Compound & Space group & Case & Method & Remark & Isotropic ⁹¹Zr hyperfine coupling a [MHz] \\
\hline
m-ZrO2 & - & defect pair of scandium at the zirconium position and yttrium at the zirconium position, charge -1, spin 1/2, about C1 symmetry, nucleus: Zr with 7 O at 2.06 to 2.19 Å, 2.18 Å from the atom with the most spin & DD-PBE0 on HSE06 geometries & this charge is never the stable one; the isotropic part is numerically unsure by about 3 MHz; the isotropic part lacks core polarization & 10.0 \\
ZrSiO4 & I41/amd & nitrogen at the oxygen position, charge +2, spin 1/2, about C1 symmetry, nucleus: Zr with 7 O at 2.02 to 2.45 Å and 1 N at 2.21 Å, 2.21 Å from the atom with the most spin & DD-PBE0 on HSE06 geometries & a lower, rearranged state exists; the isotropic part is numerically unsure by about 3 MHz; the isotropic part lacks core polarization & 6.48 \\
ordered Hf0.5Zr0.5O2 & Pc & defect pair of nitrogen at the oxygen position and strontium at the hafnium position, polar orthorhombic phase, Hf and Zr in alternate (001) planes, charge +2, spin 1/2, on the O site with 2 Hf and 1 Zr at a mean 2.11 Å, about C1 symmetry, nucleus: Zr with 6 O at 1.99 to 2.48 Å and 1 N at 2.23 Å, 2.23 Å from the atom with the most spin & PBEsol on HSE06 geometries & the isotropic part is numerically unsure by about 3 MHz; the isotropic part lacks core polarization & -17.8 \\
wurtzite AlN & P63mc & O on N's site next to Zr on Al's site, charge +1, spin 1/2, about Cs symmetry, nucleus: Zr with 4 N at 2.04 to 2.69 Å and 1 O at 2.20 Å, part of the defect and with the most spin & PBEsol on HSE06 geometries & hardly checked against measurements for such a metal; much of the isotropic part may be the PAW potential's error; the isotropic part is numerically unsure by about 3 MHz; the orbital term is left out, and may be large; the isotropic part lacks core polarization & 68.9 \\
monoclinic HfO2 & P21/c & La on Hf's site next to Zr on Hf's site, charge 0, spin 1/2, about C1 symmetry, nucleus: Zr with 7 O at 1.97 to 2.27 Å, part of the defect, 3.89 Å from the atom with the most spin & DD-PBE0 on HSE06 geometries & the isotropic part is numerically unsure by about 3 MHz; the isotropic part lacks core polarization & 0.15 \\